formula  symmetry  theory  remark  result
AgAl3As2Te2  P-4m2  HSEsol  -  theoretical minimum vertical gap between the valence and conduction bands 1.55 eV; theoretical band gap with SOC 1.38 eV; mass per unit volume 4.75 g/cm3; formation energy with respect to competing phases 31 meV/atom
MgZnS2  Pna21  r2SCANh  -  theoretical minimum vertical gap between the valence and conduction bands 4.11 eV; mass per unit volume 3.02 g/cm3; formation energy with respect to competing phases 22 meV/atom
Ruddlesden–Popper Sr3Ti2O7  I4/mmm  DFT-HSE06  -  theoretical minimum vertical gap between the valence and conduction bands 3.73 eV
tetragonal ordered Ba0.5Sr0.5CuO2  P4/mmm, tetragonal  r2SCAN+U  -  theoretical minimum vertical gap between the valence and conduction bands 1.19 eV; theoretical band gap with SOC 0.57 eV
NaSbP2Se6  P21  DFT-HSE06  -  theoretical minimum vertical gap between the valence and conduction bands 2.44 eV
monoclinic As7Ge4InRb2  P21/m, monoclinic  DFT-HSE06  -  theoretical minimum vertical gap between the valence and conduction bands 0.87 eV
cubic langbeinite Mg2Na2O12S3  -  DFT-HSE06  -  theoretical minimum vertical gap between the valence and conduction bands 6.94 eV
Li3TmS3  R-3  DFT-HSE06  4f levels left out  theoretical minimum vertical gap between the valence and conduction bands 4.47 eV
orthorhombic AlS6Y3  Cmc21, orthorhombic  DFT-HSE06  -  theoretical minimum vertical gap between the valence and conduction bands 3.21 eV
Zn3Se2S  Cc  DFT-HSE06  -  theoretical minimum vertical gap between the valence and conduction bands 2.68 eV
rhombohedral B2O6SrTi  R-3, rhombohedral  DFT-HSE06  -  theoretical minimum vertical gap between the valence and conduction bands 4.96 eV
orthorhombic BaCaMgP2  Cmc21, orthorhombic  DFT-HSE06  -  theoretical minimum vertical gap between the valence and conduction bands 1.64 eV; theoretical band gap with SOC 1.44 eV; mass per unit volume 3.31 g/cm3; formation energy with respect to competing phases -27 meV/atom
tetragonal Ag2BeS4Sn  I-42m, tetragonal  DFT-HSE06  -  theoretical minimum vertical gap between the valence and conduction bands 1.45 eV
tetragonal LaMnOSb  P4/nmm, tetragonal  DFT-HSE06  -  theoretical minimum vertical gap between the valence and conduction bands 1.44 eV
rock-salt BaTe  Fm-3m, cubic  DFT-HSE06  -  theoretical minimum vertical gap between the valence and conduction bands 2.76 eV
GdVO3  Pnma  DFT-r2SCAN  -  theoretical minimum vertical gap between the valence and conduction bands 0.44 eV
monoclinic Lu2Mo4O15  P21/c, monoclinic  DFT-HSE06  -  theoretical minimum vertical gap between the valence and conduction bands 5.01 eV; theoretical band gap with SOC 4.92 eV; mass per unit volume 4.88 g/cm3; formation energy with respect to competing phases 21 meV/atom
monoclinic B3Ca5FO9  Cm, monoclinic  r2SCANh  -  theoretical minimum vertical gap between the valence and conduction bands 5.78 eV; mass per unit volume 2.92 g/cm3; formation energy with respect to competing phases 5 meV/atom
NdTa3O9  P21/m  DFT-HSE06  4f levels left out  theoretical minimum vertical gap between the valence and conduction bands 4.26 eV
hexagonal AgS2Ta  P63mc, hexagonal  DFT-HSE06  -  theoretical minimum vertical gap between the valence and conduction bands 1.05 eV
monoclinic Ag2Se4SiZn  Pc, monoclinic  DFT-HSE06  -  theoretical minimum vertical gap between the valence and conduction bands 2.08 eV; theoretical band gap with SOC 2.00 eV
Rb2SiS3  C2/m  DFT-HSE06  -  theoretical minimum vertical gap between the valence and conduction bands 4.00 eV; theoretical band gap with SOC 3.93 eV; mass per unit volume 2.66 g/cm3; formation energy with respect to competing phases -39 meV/atom
Na2SiO3  Cmc21  DFT-HSE06  -  theoretical minimum vertical gap between the valence and conduction bands 6.09 eV
MgSb4Se7  C2/m  DFT-HSE06  -  theoretical minimum vertical gap between the valence and conduction bands 0.73 eV